Simulation summary

Formula	Space group	Functional	Remark	Formation energy referenced to the P21/m phases of PbSO3 and PbSeO3 [meV per atom]
Pb2SeSO6	Pm, #6	LDA	doubtful: it includes the strain energy of another functional's geometry	-0.273